Within DFT-PBEsol, W4Si3Ge (C2/m, #12) (remark: doubtful: it relaxed to a cell whose proportions differ from the given one's by over 8%) is found to have a mean density of states in a window of roughly ±0.2 eV centred on EF of 0.565 states/eV per atom, a Hill shear modulus of 88.12 GPa, a Hill Young's modulus EH of 233.3 GPa, a Voigt-Reuss-Hill Poisson ratio ν_VRH of 0.324, a polycrystalline longitudinal elastic wave velocity vl of 5.191 km s⁻¹ and a speed of sound (shear waves, polycrystal) of 2.649 km s⁻¹.
Ti2CAs (P63/mmc) was studied in DFT (LDA), where its ΔEf equals -1.0 eV atom⁻¹.
AlN (R3m) (at 7.5 GPa) was studied in PET-MAD-S 1.6 (machine-learned potential), where its κl,avg (300 K) equals 250.1 W m⁻¹ K⁻¹, its κ_lat ⊥ c at 300 K equals 276.7 W m⁻¹ K⁻¹ and its lattice thermal conductivity (κxx + κyy + κzz)/3 at 300 K with one isotope per element equals 250.4 W m⁻¹ K⁻¹. In the lab, AlN (P63mc) at ambient pressure shows a thermal conductivity of 250 W/(m K) (ceramic). In the lab, AlN (phase not stated) at ambient pressure shows a thermal conductivity of 180 W/(m K) (ceramic, sintered with 8% Y2O3, yttrium aluminate second phase).
ZrTa3Nb4 (P4/mmm, #123) was studied in DFT (LDA) (remark: doubtful: it includes the strain energy of another functional's geometry), where its ΔEf equals 0.0 eV atom⁻¹.